First-principles data

nickel manganese scandium oxide (NiMnSc2O6) in R3 by r2SCAN+U => V/N 10.5 Å^3/atom
lithium strontium fluoride (Li2SrF4) in I-4 by r2SCAN+rVV10 => V/N 12.6 Å^3/atom
SeIBr in Pna21 by r2SCAN+D4 => V/N 36.9 Å^3/atom
strontium nickel oxide (Sr4NiO5) in R-3m by r2SCAN+U => V/N 15.2 Å^3/atom
KAlBi intermetallic in P21/m by r²SCAN => V/N 34.2 Å^3/atom
titanium rhenium oxide (Ti2ReO6) in Pbcn by r²SCAN => V/N 10.5 Å^3/atom
palladium indium selenide (PdIn2Se4) in I4/m by r2SCAN+rVV10 => V/N 26.0 Å^3/atom
potassium manganese fluoride (K2Mn3F9) in Cmmm by r2SCAN+U => V/N 14.6 Å^3/atom
ReCoCu2AuGe in P4/nmm by r²SCAN => V/N 13.3 Å^3/atom
BaZnSb2Te5 in Cmcm by HSEsol => V/N 37.9 Å^3/atom
MgAl2TiO6 in Pna21 by r²SCAN => V/N 9.9 Å^3/atom
silver hafnium vanadium oxide (Ag2HfVO5) in Pna21 by r2SCAN+U => V/N 13.5 Å^3/atom
hafnium titanium oxide (HfTi2O5) in Cmcm by HSE => V/N 12.7 Å^3/atom
magnesium cobalt iron sulfide (Mg3CoFeS5) in P1 by r²SCAN => V/N 21.2 Å^3/atom
TiMn2Rh intermetallic in Fm-3m by r²SCAN => V/N 14.3 Å^3/atom
Th4Mn2Ni8Be3Si3As4N4 in I4/mmm by r²SCAN => V/N 14.6 Å^3/atom
CsNaMn2P2 in P4/nmm by r2SCAN+rVV10 => V/N 22.4 Å^3/atom
titanium carbide (Ti3C) in P63/mmc by r²SCAN => V/N 14.3 Å^3/atom
Sb2As in P-3m1 by r²SCAN => V/N 28.3 Å^3/atom
Cr2Ge3O9 in C2/c by r²SCAN => V/N 9.5 Å^3/atom
lead carbide (Pb7C2) in P21/m by r²SCAN => V/N 26.0 Å^3/atom
manganese ruthenium silicide (MnRuSi) in P-62m by r²SCAN => V/N 13.4 Å^3/atom
strontium lanthanum nickel telluride (SrLa2NiTe5) in P1 by r²SCAN => V/N 31.4 Å^3/atom
Rh2Si3Bi in R-3m by r²SCAN => V/N 18.0 Å^3/atom
platinum scandium indium telluride (Pt2ScInTe5) in P3m1 by r2SCAN+rVV10 => V/N 26.3 Å^3/atom
cobalt zinc silicide (Co2ZnSi) in P4/mmm by r²SCAN => V/N 10.9 Å^3/atom
barium cerium nitride (BaCeN2) in P63/mmc by HSE => V/N 18.1 Å^3/atom
titanium molybdenum sulfide (TiMo4S8) in F-43m by r²SCAN => V/N 18.3 Å^3/atom
MnSb2Se5 in P21/m by r2SCAN+rVV10 => V/N 25.8 Å^3/atom
copper molybdenum oxide (CuMoO2) in R-3m by r2SCAN+U => V/N 13.1 Å^3/atom
lanthanum rhodium boride (LaRhB) in Pnma by r²SCAN => V/N 18.7 Å^3/atom
Sc6Mn3Ni6RuGa2 in C2/m by r²SCAN => V/N 14.8 Å^3/atom